Compound & Case & Functional & Remark & Bader effective charge of the C being attacked [e] & Bader partial charge on the other double-bond C [e] & Bader effective charge of the Cl atom originating from the molecule [e] & Bader charge of the transferred hydrogen [e] \\
\hline
a-C:H with 36 at.% H (modeled as C96H54) & reaction C=C + HCl → C(Cl)-CH of one molecule with one C=C bond, at one 1.32 Å bond picked as typical, with the attacked C bonded to 3 C, and the double bond's other C to 3 C at angles of 116° and 126° to the bond, with the molecule beside it, before it reacts & r2SCAN+rVV10 & the glass is a bond-switching model & 0.02 & -0.13 & -0.40 & 0.34 \\